Computed values

| Crystal | Space group | Case | Functional | Remark | Result |
|---|---|---|---|---|---|
| trigonal Ti6Al2O | P-3m1, no. 164 | - | HSE06 | - | calculated VBM–CBM gap 0.00 eV |
| Na2AgPoF | P4/mmm | - | r2SCAN | doubtful: the cell and its end members may not have kept one structure | formation energy referenced to the Pm-3m phases of Na3PoF and Ag3PoF -31.42 meV/atom |
| cubic FeIr7 | Fm-3m, no. 225 | under 15 GPa | PBEsol | not the ground state; without LO-TO splitting | highest Γ-point phonon frequency 240 cm-1 |
| tetragonal K2MgTiTe4 | I-42m, no. 121 | - | WC | - | calculated VBM–CBM gap 1.06 eV |
| rhombohedral Zr2SbS | R3m, no. 160 | - | r2SCAN | - | average volume per atom 20.9 Å³/atom |
| monoclinic Sr2SnPbO6 | Cm, no. 8 | - | vdW-DF | - | m_e* 0.35 mₑ |
| orthorhombic MoNi | Pmma, no. 51 | +6.75% shear, axes [001] and [100] | MVS | - | calculated VBM–CBM gap 0.00 eV |
| orthorhombic CaCdCu4O6 | Pmm2, no. 25 | (100) plane strained biaxially by -3% | r2SCAN | - | average volume per atom 11.5 Å³/atom |